Task: estimate the HSEsol result for Al₂C₄NbTi₅ in P3m1, No. 156.
Answer: density of electronic states g(E) within roughly 0.4 eV on either side of the Fermi level 0.257 states/eV per atom

Q: What does vdW-DF-C09 give for Pt substituting for Au (next to 9 Au and 3 Zn) in Au3Zn in R-3m (8.33% Pt) (remark: doubtful)?
A: The density of electronic states g(E) within roughly 0.4 eV on either side of the Fermi level is 0.341 states/eV per atom.

Q: What does WC give for the (100) facet of CoH₃Lu in Cmcm, No. 63 (3.5 Å thin film)?
A: The net magnetization is 0.2 Bohr magnetons per atom.

Task: estimate the HSE06 result for the (010) facet of ordered Si₀.₅Ge₀.₂₅Sn₀.₂₅ in Fmm2, No. 42 (H-terminated 9.7 Å slab).
Answer: calculated minimum direct band gap 1.494 eV

Task: estimate the r2SCAN result for the point defect P_Mg in güggenite (Cu₂MgO₃) (25% P doping).
Answer: density of electronic states g(E) within roughly 0.4 eV on either side of the Fermi level 0.484 states/eV per atom

Task: estimate the HSE06 result for Mn2SbVO6 in P21/c (remark: not the ground state).
Answer: lattice parameter a 5.228 angstrom, b lattice parameter 5.373 angstrom, cell length c 9.238 angstrom, mass per unit volume 5.842 g/cm3, mean NN distance 2.010 angstrom and β (conventional cell) 124.0 degrees

Q: What does HSE06 give for the (101) facet of tetragonal CaCl₂ (10.4 Å thin film)?
A: The calculated minimum direct band gap is 6.295 eV.
Experiment gives bulk CaCl2 (Pnnm) a band gap of 10.5 eV (single crystal, XPS and quantum yield).

Task: estimate the LDA result for the (010) facet of Sc₂Se₃ in P2₁/m, No. 11 (13.3 Å thin film).
Answer: electron affinity (EA) 4.7 eV

Task: estimate the LDA result for the (11-20) facet of CdPb₄S₃Se₂ in R3m, No. 160 (8.3 Å thin film).
Answer: ionization energy 5.0 eV

Task: estimate the r2SCAN result for CaMg₄Pt₂Sr in Pm, No. 6.
Answer: density of electronic states g(E) within roughly 0.4 eV on either side of the Fermi level 0.500 states/eV per atom

Task: estimate the evGW0@r2SCAN result for NiCr2TiO6 in R3.
Answer: calculated largest spacing between adjacent energy levels near the Fermi level 3.449 eV and calculated HOMO-LUMO gap 3.449 eV

Task: estimate the r2SCAN result for the (11-20) facet of AlIn₃N₃P in P3m1, No. 156 (8.9 Å thin film).
Answer: calculated Eg 0.4 eV